DFT results

formula	symmetry	system	functional	remark	result
LaCu2Zn4	I4/mmm, #139	-	MACE-MPA-0 (machine-learned potential)	-	GH 32.30 GPa; E_Hill 85.00 GPa; elastic tensor component C11 114.7 GPa; elastic tensor component C12 64.04 GPa; elastic tensor component C13 42.21 GPa; elastic tensor component C33 168.7 GPa
HfPt4S2Se8	-	sheet	hybrid DFT (HSE06)	-	calculated widest DOS gap near the Fermi level EF 1.520 eV; calculated HOMO-LUMO gap 1.520 eV
Mg3YRhNi7	Cm, #8	calcium at the magnesium position (next to 1 Mg, 9 Ni, 3 Rh and 3 Y), 1 in 9	hybrid DFT (HSE06)	-	substitution energy 0.18 eV
MnNiS4	C2/m, #12	free-standing 2D crystal, 1 layer	DFT-LDA	doubtful	spin polarization near EF -24.19 %
Y4BiTe3	I4/mmm	neutral Y vacancy (next to 1 Bi and 5 Te), 40-atom cell	TM	-	DOS within ~0.4 eV of EF 0.480 states/eV per atom
SrMg2Y	P4/mmm, #123	neutral strontium-site vacancy, 32-atom cell, from the pure elements	r²SCAN+SOC	doubtful: it includes the strain energy of another functional's geometry	defect formation enthalpy ΔHf 1.83 eV
IrPTe	Pbca	(001) surface, 18.3 Å film	r²SCAN+SOC	doubtful: it includes the strain energy of another functional's geometry	γ_surf 0.72 J m⁻²
NpSeO5	P21/m	sheet, 2 layers	r²SCAN+D3(BJ)	doubtful	cleaving energy 0.45 J m⁻²